Relaxed structures from a DFT study of the reaction Ir(Me-amd)(CO)2* → Ir(CH3NC(CH3)NCH2)(CO)2* + H* on Ir(111) precovered with 6.2 CN per nm²

They can include metastable forms and reference structures, such as a clean host or a free molecule. Learned potentials proposed many of the starting structures, and made any amorphous part.

A slab (C10Ir150N10), relaxed in rev-vdW-DF2 with the first 100 atoms held:
170
Lattice="13.643 0 0 -6.8215 11.8152 0 0 0 32.5" pbc="T T F"
Ir 1.364 0.788 6
Ir 4.093 0.788 6
Ir 6.821 0.788 6
Ir 9.55 0.788 6
Ir 12.279 0.788 6
Ir 0 3.151 6
Ir 2.729 3.151 6
Ir 5.457 3.151 6
Ir 8.186 3.151 6
Ir 10.914 3.151 6
Ir -1.364 5.514 6
Ir 1.364 5.514 6
Ir 4.093 5.514 6
Ir 6.822 5.514 6
Ir 9.55 5.514 6
Ir -2.729 7.877 6
Ir 0 7.877 6
Ir 2.729 7.877 6
Ir 5.457 7.877 6
Ir 8.186 7.877 6
Ir -4.093 10.24 6
Ir -1.364 10.24 6
Ir 1.364 10.24 6
Ir 4.093 10.24 6
Ir 6.822 10.24 6
Ir 0 0 8.228
Ir 2.729 0 8.228
Ir 5.457 0 8.228
Ir 8.186 0 8.228
Ir 10.914 0 8.228
Ir -1.364 2.363 8.228
Ir 1.364 2.363 8.228
Ir 4.093 2.363 8.228
Ir 6.822 2.363 8.228
Ir 9.55 2.363 8.228
Ir -2.729 4.726 8.228
Ir 0 4.726 8.228
Ir 2.729 4.726 8.228
Ir 5.457 4.726 8.228
Ir 8.186 4.726 8.228
Ir -4.093 7.089 8.228
Ir -1.364 7.089 8.228
Ir 1.364 7.089 8.228
Ir 4.093 7.089 8.228
Ir 6.821 7.089 8.228
Ir -5.457 9.452 8.228
Ir -2.729 9.452 8.228
Ir 0 9.452 8.228
Ir 2.729 9.452 8.228
Ir 5.457 9.452 8.228
Ir 0 1.575 10.456
Ir 2.729 1.575 10.456
Ir 5.457 1.575 10.456
Ir 8.186 1.575 10.456
Ir 10.914 1.575 10.456
Ir -1.364 3.938 10.456
Ir 1.364 3.938 10.456
Ir 4.093 3.938 10.456
Ir 6.822 3.938 10.456
Ir 9.55 3.938 10.456
Ir -2.729 6.301 10.456
Ir 0 6.301 10.456
Ir 2.729 6.301 10.456
Ir 5.457 6.301 10.456
Ir 8.186 6.301 10.456
Ir -4.093 8.665 10.456
Ir -1.364 8.665 10.456
Ir 1.364 8.665 10.456
Ir 4.093 8.665 10.456
Ir 6.821 8.665 10.456
Ir -5.457 11.027 10.456
Ir -2.729 11.027 10.456
Ir 0 11.027 10.456
Ir 2.729 11.027 10.456
Ir 5.457 11.027 10.456
Ir 1.364 0.788 12.684
Ir 4.093 0.788 12.684
Ir 6.821 0.788 12.684
Ir 9.55 0.788 12.684
Ir 12.279 0.788 12.684
Ir 0 3.151 12.684
Ir 2.729 3.151 12.684
Ir 5.457 3.151 12.684
Ir 8.186 3.151 12.684
Ir 10.914 3.151 12.684
Ir -1.364 5.514 12.684
Ir 1.364 5.514 12.684
Ir 4.093 5.514 12.684
Ir 6.822 5.514 12.684
Ir 9.55 5.514 12.684
Ir -2.729 7.877 12.684
Ir 0 7.877 12.684
Ir 2.729 7.877 12.684
Ir 5.457 7.877 12.684
Ir 8.186 7.877 12.684
Ir -4.093 10.24 12.684
Ir -1.364 10.24 12.684
Ir 1.364 10.24 12.684
Ir 4.093 10.24 12.684
Ir 6.822 10.24 12.684
Ir 8.188 0 14.885
Ir 10.915 0.005 14.896
Ir -1.35 2.362 14.942
Ir 1.36 2.361 14.886
Ir 4.105 2.365 14.909
Ir 6.849 2.373 14.925
Ir -2.723 4.715 14.899
Ir 0.003 4.735 14.891
Ir 2.734 4.74 14.882
Ir 5.462 4.721 14.913
Ir 8.183 4.73 14.921
Ir -4.088 7.091 14.887
Ir -1.345 7.103 14.949
Ir 1.368 7.092 14.943
Ir 4.098 7.088 14.887
Ir 6.829 7.091 14.907
Ir 2.729 9.449 14.891
Ir -5.457 9.458 14.911
Ir -2.722 9.463 14.893
Ir 0.003 9.451 14.939
Ir 5.474 9.464 14.932
Ir -4.087 11.803 14.905
Ir -1.355 11.809 14.912
Ir 6.817 11.805 14.909
Ir 9.555 2.378 14.959
Ir 1.391 3.928 17.03
Ir 5.48 6.326 17.046
Ir -4.104 8.675 17.047
Ir 2.742 10.999 17.034
Ir 0.026 1.632 17.092
Ir 2.778 1.597 17.056
Ir 5.435 1.596 17.056
Ir 8.216 1.606 17.127
Ir 4.097 3.902 17.117
Ir 9.585 3.898 17.131
Ir -2.718 6.343 17.062
Ir 0.022 6.335 17.127
Ir 8.168 6.349 17.135
Ir -1.358 8.656 17.132
Ir 4.107 8.658 17.061
Ir -5.438 10.999 17.144
Ir 0.025 11.047 17.144
Ir 5.439 10.986 17.123
Ir 10.926 1.609 17.168
Ir -1.339 3.933 17.165
Ir 6.797 3.942 17.172
Ir 2.752 6.332 17.163
Ir 1.404 8.667 17.17
Ir 6.826 8.659 17.177
Ir -2.723 11.065 17.175
C 9.187 5.585 18.623
C 7.455 0.187 18.742
C 1.143 0.403 18.656
C 11.348 0.527 18.737
C -0.747 4.922 18.744
C 3.201 5.268 18.738
C -2.28 9.982 18.745
C 6.7 3.937 19.12
C 6.91 8.584 19.129
C 1.599 8.798 19.111
N 0.796 1.369 19.294
N 9.796 4.775 19.285
N 8.033 1.035 19.371
N 3.559 4.295 19.352
N -0.2 5.798 19.363
N -1.875 9.031 19.365
N 4.942 11.392 19.351
N 6.644 3.951 20.293
N 7.003 8.524 20.297
N 1.762 8.927 20.267
